{"formula": "diamond cubic Si", "sg": "Fd-3m", "case": "interstitial N next to interstitial O, charge 0, spin 1/2, about Cs symmetry, nucleus: Si with 1 N at 1.75 Å and 3 Si at 2.32 to 2.42 Å, 2.72 Å from the atom with the most spin", "xc": "DFT-HSE06", "remark": "this charge is never the stable one; the isotropic part lacks core polarization", "smallest-magnitude principal value of the ²⁹Si hyperfine tensor [MHz]": -34.2, "²⁹Si principal hyperfine coupling constant (intermediate in magnitude) [MHz]": -34.6, "silicon-29 hyperfine interaction along the principal axis of strongest coupling [MHz]": -39.3}